DFT results

r²SCAN gives Ti4Mo2Zn3C3 in C2/c, #15 a field gradient Vzz (Mo) of -1.37 ×10²¹ V/m², a field gradient's asymmetry (Mo) of 0.54, a quadrupole coupling size (Mo) of 0.729 MHz and a highest NQR line (Mo) of 0.208 MHz. r²SCAN predicts that Sc3Ta3Ru10B4 in Amm2, #38 has a states at Fermi level with spin-orbit coupling of 0.60 per eV per atom and a cohesive energy with spin-orbit coupling of 6.66 eV/atom. r²SCAN gives Ti(AsO4)F in C2/c, #15 a volume of 12.8 Å³ per atom. HSE predicts that Sr3GaIrO7 in Cm, #8 has a sizes of the largest moments within atomic spheres (Ir) of 0.82 μB and a sizes of the largest moments within atomic spheres (O) of 0.28 μB. r²SCAN predicts that Bi2MgMnS4Cl2 in C2/m, #12 has a distance to the next valence band of its spin of 0.19 eV. r²SCAN predicts that Au2GeBi in R-3m, #166 has a resistivity times mean free path along worst axis of 10.4 ×10⁻¹⁶ Ω m². r²SCAN gives Fe3Ga2Si3 in P-1, #2 a hole mass (at 23° from the normal to the ac plane) of 0.47 m_e, a hole mass (at 18° from c) of 0.72 m_e and a hole mass (at 11° from the normal to the bc plane) of 1.1 m_e. r2SCAN+rVV10 shifted to the HSE06 gap predicts that germanium(II) sulfide in P2_1/m, #11 has a refractive index at 589 nm (at 8° from c) of 3.31, a refractive index at 589 nm (nearly perpendicular to the bc plane) of 3.92 and a refractive index at 589 nm (along b) of 5.86. In experiments on GeS (Pnma), the refractive index is 3.5 (single crystal, 298 K, zero-frequency limit, electronic part only). r²SCAN predicts that ScHf3Zr2 in P-62m has a colour CIELAB (L*) of 81, a colour CIELAB (a*) of -2, a colour CIELAB (b*) of 1 and a colour CIELAB (C*) of 2. r²SCAN gives ScMnGa in Imma, #74 a magnetic moment of 0.00 μB per atom. r²SCAN gives Mg3Pd3Ga in R-3m, #166 a reflectance (450 nm) of 41 %, a reflectance (550 nm) of 71 %, a reflectance (633 nm) of 79 % and a reflectance (650 nm) of 79 %. r2SCAN+U gives CrMoO4F in P4/nmm, #129 an electrons per atom (filled shells, F 2p) of 5.6 and a band centre from the valence band top (filled shells, F 2p) of -4.20 eV. r2SCAN+rVV10 predicts that Na2LaBiSe4 in P2/m, #10 has a theoretical band gap of 1.87 eV. r2SCAN+rVV10 shifted to the HSE06 gap gives C16H26B2N2O8 in P1, #1 a refractive index at 589 nm (at 20° from b) of 1.56, a refractive index at 589 nm (at 41° from c) of 1.72 and a refractive index at 589 nm (at 48° from a) of 1.75. r2SCAN+rVV10 gives C4H4CuN4O6 in Pmna, #53 a mean Bader charge (Cu) of 1.19 e, a mean Bader charge (C) of 0.58 e, a mean Bader charge (O) of -0.55 e, a mean Bader charge (N) of -0.21 e and a mean Bader charge (H) of 0.16 e. HSE gives Mg6MnN5 in P6_3/mcm, #193 a theoretical least direct gap of 2.79 eV.